Simulation summary

We ran PBEsol on Ruddlesden-Popper Sr4Ti3O10 with 1 La_Sr + 1 Na_Sr in a supercell of 2 formula units (minimum-energy arrangement found, unstressed, SG P1, Ruddlesden-Popper parent axes a ≤ b, single domain, T = 0 K, fixed strain) (remark: the same calculation in r2SCAN+rVV10 missed its lab check; the Ruddlesden-Popper cell can't hold tilts that may lower it; the cell is polar, so this may be a frozen ferroelectric's response) and found that its lowest principal static permittivity is 27.8, its middle principal static permittivity is 135 and its highest principal static permittivity is 160.
We ran PBEsol on perovskite BaTiO3 with 1 Ca for Ba and 1 Hf for Ti in 8 formula units (one quasi-random cell, stress-free, space group R3m, pseudocubic axes a ≤ b ≤ c, single domain at 0 K and fixed strain) (remark: the same calculation in r2SCAN+rVV10 missed its lab check; the cell is polar, so this may be a frozen ferroelectric's response) and found that its lowest principal static permittivity is 32.6, its middle principal static permittivity is 71.9 and its highest principal static permittivity is 71.9.